compound	case	method	remark	result
Mo(110) with one threefold-site O atom per two top-layer Mo atoms (2×1 periodicity)	C atom (in C2H6Ga; bonded to 3 H and Ga; one of 2 alike) of reacted GaMe3 (split into C2H6Ga (on O) and CH3 (on Mo)), coverage 0.89 per nm²	RPBE ΔSCF on r2SCAN+rVV10 geometries	its lab check passed, but had no case like this; other products may be lower	C 1s XPS peak position on a Fermi-referenced binding-energy scale calibrated with one measured line 283.98 eV
Si3N4(0001) (β phase, NH2: 6.0 nm⁻², NH: 6.0 nm⁻²)	C atom (in C5H13O2Si; bonded to 3 H and O; 2.1 Å above the adsorbate-free surface's top heavy atom) of the adsorbed product of the step N-H* + Si(nPr)(OMe)3 → N-Si(nPr)(OMe)2* + MeOH, coverage 0.67 per nm²	HSE06 ΔSCF on r2SCAN+rVV10 geometries	its lab check passed, but had no case like this; the product may have lower forms	BE(C 1s) relative to E_vac of the surface prior to adsorption (single-line experimental calibration) 290.64 eV
clean Ge(100)-p(2×2) surface with asymmetric dimers	C atom (bonded to H, N and C; one of 2 alike) of intact adsorbed pyridine, coverage 0.78 per nm²	PBEsol ΔSCF on r2SCAN+rVV10 geometries	less sure, as electrons probably drifted into a level that the hole pulls down	BE(C 1s) relative to E_vac of the surface prior to adsorption (single-line experimental calibration) 290.50 eV
gaseous (cyclopentadienyl)tris(dimethylamido)titanium (TiCp(NMe2)3)	C atom (bonded to 3 H and N; one of 6 alike), isolated molecule	HSE06 ΔSCF on r2SCAN+rVV10 geometries	-	vacuum-referenced C 1s core-level binding energy calibrated against one experimental peak 290.65 eV; C 1s CLS relative to C coordinated to 4 H in an isolated CH4 molecule -0.19 eV
amorphous HfO2 with 6.7 OH per nm²	C atom (bonded to 3 H and Ga; one of 3 alike) of intact adsorbed GaMe3, coverage 0.84 per nm²	PBEsol ΔSCF on r2SCAN+rVV10 geometries	its lab check passed, but had no case like this; one small patch, and a learned potential made the glass	BE(C 1s) relative to E_vac of the surface prior to adsorption (single-line experimental calibration) 287.52 eV
α-cristobalite SiO2(101) with 4.9 single silanols per nm²	C atom (in C5H13O2Si; bonded to 3 H and O; one of 2 alike) of the adsorbed product of the step O-H* + Si(nPr)(OMe)3 → O-Si(nPr)(OMe)2* + MeOH, coverage 0.61 per nm²	HSE06 ΔSCF on r2SCAN+rVV10 geometries	its lab check passed, but had no case like this; the product may have lower forms	BE(C 1s) relative to E_vac of the surface prior to adsorption (single-line experimental calibration) 292.31 eV
Ru(0001) surface with a 1/4 ML p(2×2) oxygen adlayer in hcp hollow sites	C atom (bonded to H, 2 C and Hf; one of 5 alike) of intact adsorbed HfCp(NMe2)3, coverage 0.99 per nm²	PBEsol ΔSCF on r2SCAN+rVV10 geometries	its lab check passed, but had no case like this	C 1s XPS peak position on a Fermi-referenced binding-energy scale calibrated with one measured line 284.62 eV
bare amorphous InGaZnO4	C atom (bonded to H and 2 C) of intact adsorbed hexafluoroacetylacetone (enol), coverage 0.86 per nm²	r2SCAN ΔSCF on r2SCAN+rVV10 geometries	its lab check passed, but had no case like this; one small patch, and a learned potential made the glass; at best metastable, as a reacted form is lower; a bond of the surface opens	BE(C 1s) relative to E_vac of the surface prior to adsorption (single-line experimental calibration) 290.50 eV